| compound | symmetry | system | functional | remark | result |
|---|---|---|---|---|---|
| HfTi2C2N | P3m1 | - | DFT (PBEsol) | without LO-TO splitting | highest zone-center phonon frequency 683 cm-1 |
| VTiTaC3 | C2 | - | DFT (PBEsol) | doubtful: it relaxed to a cell whose proportions differ from the given one's by over 8% | density of states within about 0.4 eV of the Fermi level 0.392 states/eV per atom |
| Al2Ru | Fddd | +0.5% (100) biaxial strain | r2SCAN+SOC | - | volume 13.8 Å³/atom |
| AuCu2Mg | I-4m2 | - | PET-OMAD-S (machine-learned potential) | - | shear modulus (Hill average) 37.50 GPa; Young's modulus (Hill average) 101.6 GPa; elastic constant C11 135.1 GPa; elastic constant C12 112.4 GPa; elastic constant C13 99.18 GPa; elastic constant C33 159.6 GPa |
| NaCl-type barium polonide | - | - | optPBE-vdW | - | calculated band gap 1.55 eV |
| Ag2Al2Mg | C2/m | under 4.5 GPa pressure | DFT (PBEsol) | - | volume 16.4 Å³/atom |
| AgMgZn2 | I-4m2 | - | PET-OMat-S (machine-learned potential) | - | formation energy -0.11 eV/atom |
| Rb2ScO6Cl | Fm-3m | - | optB88-vdW | - | volume 12.8 Å³/atom |
| Co2InZn | P4/mmm | - | HSEsol | - | transverse speed of sound in a polycrystal 3.180 km/s; elastic Debye temperature 451.5 K |
| Ca6Mg2N | Fm-3m | - | DFT (PBEsol) | - | bulk modulus 29 GPa |
| BaBr2O2PbZn | Cm | - | r2SCAN meta-GGA | - | formation energy -1.91 eV/atom |
| ordered Ga0.8Al0.2P0.4As0.6 | R3m | - | r2SCAN meta-GGA | - | calculated smallest direct gap 1.507 eV |
| CuNi2Pt2Ru3 | Fmmm | - | DFT (PBEsol) | without LO-TO splitting | highest zone-center phonon frequency 269 cm-1 |
| ordered Mg0.25Zn0.75Te | P-43m | - | vdW-DF3-opt2 | - | formation energy -0.51 eV/atom |
| AlSSi | C2/m | - | rVV10 | - | calculated band gap 1.10 eV |
| Mg2ZnGa5 | Cmmm | - | r2SCAN meta-GGA | without LO-TO splitting | highest zone-center phonon frequency 250 cm-1 |